First-principles data

amorphous InGaZnO_x (In/Ga/Zn molar ratio 1/3/6), Zn atom (bonded to 3 O; to 4 O without the defect; 2.38 Å from the defect) at an O vacancy (charge +2; the missing O was bonded to 2 Ga and 2 Zn; nearest metals Zn at 2.4 Å, Ga at 2.4 Å, Zn at 2.5 Å, Ga at 3.0 Å and Zn at 3.1 Å) / r2SCAN (remark: not checked against measurements; a learned potential made the glass; without the cell's charged background, about 0.2 eV higher per unit of positive charge; with the core hole its sign may differ) / initial-state zinc 1s core-electron binding energy minus its mean value in the film without defects 0.48 eV / initial-state Zn 1s core-level binding energy shift relative to the same atom in the defect-free structure 0.80 eV
amorphous InGaZnO_x (In/Ga/Zn molar ratio 5/1/6), Zn atom (bonded to 4 O; 3.85 Å from the defect) at an O vacancy (charge 0; the missing O was bonded to 2 In and 2 Zn; nearest metals In at 1.6 Å, Zn at 1.8 Å, Zn at 2.1 Å, In at 2.3 Å and Ga at 3.7 Å) / r2SCAN (remark: not checked against measurements; a learned potential made the glass; with the core hole its sign may differ) / initial-state zinc 1s core-electron binding energy minus its mean value in the film without defects 0.38 eV / initial-state Zn 1s core-level binding energy shift relative to the same atom in the defect-free structure 0.20 eV
low-density amorphous structure of InGaZnO$_4$ at 5.24 grams per cubic centimetre, Zn atom (bonded to 4 O; 3.30 Å from the defect) at interstitial H (charge +1; as a hydroxyl; nearest metals Ga at 2.5 Å, Zn at 2.7 Å, In at 2.9 Å, Ga at 3.0 Å and In at 3.0 Å) / r2SCAN (remark: not checked against measurements; a learned potential made the glass; without the cell's charged background, about 0.2 eV higher per unit of positive charge; with the core hole its sign may differ) / initial-state zinc 1s core-electron binding energy minus its mean value in the film without defects 0.11 eV / initial-state Zn 1s core-level binding energy shift relative to the same atom in the defect-free structure 0.14 eV
amorphous InGaZnO_x (In/Ga/Zn molar ratio 1/3/2), Zn atom (bonded to 5 O; 3.38 Å from the defect) at interstitial H (charge -1; as H on metal; nearest metals Ga at 1.6 Å, Zn at 2.0 Å, Ga at 2.6 Å, Ga at 2.9 Å and Ga at 3.0 Å) / r2SCAN (remark: not checked against measurements; a learned potential made the glass; usually not the lowest form at this charge; without the cell's charged background, about 0.2 eV higher per unit of positive charge; with the core hole its sign may differ) / initial-state zinc 1s core-electron binding energy minus its mean value in the film without defects -0.43 eV / initial-state Zn 1s core-level binding energy shift relative to the same atom in the defect-free structure 0.09 eV
amorphous In-Ga-Zn oxide (In:Ga:Zn = 1:1:4), Zn atom (neighbours O at 1.93, 1.95 and 2.00 Å; H at 1.76 Å; nearest metal Zn at 3.08 Å; 1.76 Å from the defect) at an O vacancy holding one H (charge +1; as H on metal; the missing O was bonded to 1 In and 3 Zn; nearest metals Zn at 1.9 Å, Zn at 1.9 Å, Zn at 1.9 Å, In at 2.4 Å and Zn at 3.4 Å) / r2SCAN (remark: not checked against measurements; a learned potential made the glass; without the cell's charged background, about 0.2 eV higher per unit of positive charge; with the core hole its sign may differ) / initial-state zinc 1s core-electron binding energy minus its mean value in the film without defects 0.58 eV / initial-state Zn 1s core-level binding energy shift relative to the same atom in the defect-free structure 0.84 eV
amorphous InGaZnO_x (In/Ga/Zn molar ratio 4/2/3), Zn atom (bonded to 4 O; 3.09 Å from the defect) at an O vacancy (charge +2; the missing O was bonded to 2 In and 1 Zn; nearest metals Zn at 2.0 Å, In at 2.4 Å, In at 2.6 Å, In at 3.1 Å and Zn at 3.1 Å) / r2SCAN (remark: not checked against measurements; a learned potential made the glass; without the cell's charged background, about 0.2 eV higher per unit of positive charge; with the core hole its sign may differ) / initial-state zinc 1s core-electron binding energy minus its mean value in the film without defects -0.03 eV / initial-state Zn 1s core-level binding energy shift relative to the same atom in the defect-free structure 0.29 eV
amorphous InGaZnO_x (In/Ga/Zn molar ratio 1/2/1), Zn atom (bonded to 4 O; 2.58 Å from the defect) at an O vacancy holding two H (charge +2; as one H on metal and a hydroxyl; the missing O was bonded to 2 In, 1 Ga and 1 Zn; nearest metals Zn at 2.0 Å, Ga at 2.1 Å, In at 2.5 Å, In at 2.9 Å and Ga at 3.2 Å) / r2SCAN (remark: not checked against measurements; a learned potential made the glass; without the cell's charged background, about 0.2 eV higher per unit of positive charge; with the core hole its sign may differ) / initial-state zinc 1s core-electron binding energy minus its mean value in the film without defects -0.32 eV / initial-state Zn 1s core-level binding energy shift relative to the same atom in the defect-free structure 0.04 eV
a-InZnO (In:Zn = 1:3), Zn atom (bonded to 3 O; to 4 O without the defect; 1.63 Å from the defect) at an O vacancy (charge 0; the missing O was bonded to 2 In and 2 Zn; nearest metals Zn at 1.6 Å, Zn at 1.8 Å, In at 1.9 Å, In at 2.8 Å and Zn at 2.9 Å) / r2SCAN (remark: not checked against measurements; a learned potential made the glass; with the core hole its sign may differ) / initial-state zinc 1s core-electron binding energy minus its mean value in the film without defects 1.06 eV / initial-state Zn 1s core-level binding energy shift relative to the same atom in the defect-free structure 0.81 eV
amorphous InGaZnO_x (In/Ga/Zn molar ratio 1/1/2), Zn atom (bonded to 4 O; 3.34 Å from the defect) at an O vacancy (charge +2; the missing O was bonded to 1 In and 3 Zn; nearest metals Zn at 2.0 Å, Zn at 2.0 Å, Zn at 2.3 Å, In at 2.4 Å and In at 3.3 Å) / r2SCAN (remark: not checked against measurements; a learned potential made the glass; includes a lasting rearrangement of the glass; without the cell's charged background, about 0.2 eV higher per unit of positive charge; with the core hole its sign may differ) / initial-state zinc 1s core-electron binding energy minus its mean value in the film without defects 0.19 eV / initial-state Zn 1s core-level binding energy shift relative to the same atom in the defect-free structure 0.25 eV
a-InZnO (In:Zn = 1:5), Zn atom (with a share of the trapped electrons; neighbours O at 1.96, 2.01 and 2.06 Å; nearest metal Zn at 2.48 Å; 3.6 Å from the defect) at interstitial H (charge -1; as a hydroxyl; nearest metals Zn at 2.4 Å, Zn at 2.5 Å, In at 2.6 Å, Zn at 2.7 Å and In at 2.9 Å) / r2SCAN (remark: not checked against measurements; a learned potential made the glass; it may ionize in a larger cell; metals trap two of the electrons, and in HSE06 such forms are almost never as stable as charge +1; without the cell's charged background, about 0.2 eV higher per unit of positive charge; with the core hole its sign may differ) / initial-state zinc 1s core-electron binding energy minus its mean value in the film without defects 0.39 eV / initial-state Zn 1s core-level binding energy shift relative to the same atom in the defect-free structure 0.25 eV
amorphous InGaZnO_x (In/Ga/Zn molar ratio 2/1/2), Zn atom (neighbours O at 1.94, 1.95 and 1.96 Å; H at 1.69 Å; nearest metal In at 2.90 Å; 1.69 Å from the defect) at an O vacancy holding one H (charge +1; as H on metal; the missing O was bonded to 3 In and 1 Zn; nearest metals Zn at 1.8 Å, In at 2.2 Å, In at 2.4 Å, In at 2.6 Å and In at 3.2 Å) / r2SCAN (remark: not checked against measurements; a learned potential made the glass; without the cell's charged background, about 0.2 eV higher per unit of positive charge; with the core hole its sign may differ) / initial-state zinc 1s core-electron binding energy minus its mean value in the film without defects 0.58 eV / initial-state Zn 1s core-level binding energy shift relative to the same atom in the defect-free structure 0.71 eV
a-GaZnO (Ga:Zn = 2:1), Zn atom (bonded to 3 O; to 4 O without the defect; 1.53 Å from the defect) at an O vacancy holding one H (charge -1; as H on metal; the missing O was bonded to 2 Ga and 1 Zn; nearest metals Ga at 1.4 Å, Zn at 1.5 Å, Ga at 2.1 Å, Zn at 3.1 Å and Ga at 3.3 Å) / r2SCAN (remark: not checked against measurements; a learned potential made the glass; metals trap two of the electrons, and in HSE06 such forms are almost never as stable as charge +1; without the cell's charged background, about 0.2 eV higher per unit of positive charge; with the core hole its sign may differ) / initial-state zinc 1s core-electron binding energy minus its mean value in the film without defects 0.12 eV / initial-state Zn 1s core-level binding energy shift relative to the same atom in the defect-free structure 0.52 eV